Crystal	System	Functional	Remark	Free-surface segregation energy from a substitutional site in bulk CuAl2 (negative if bound) (solute on the CuAl2 fracture surface) [eV]
Mn on an Al site at the Al-terminated θ-CuAl$_{2}$(001)/Ta-terminated WC-type TaN(0001) coincidence interface	area per solute 1.08 nm², supercell with 3:15 surface cells, rotation angle 15°, in-plane strains in TaN of 0.1% and -3.7%	r2SCAN	not checked against measurements; an idealized interface, with no sites tried inside the TaN; the fracture surfaces are metastable; the host has moments that may be an artifact; the conductor would break within itself first	-1.01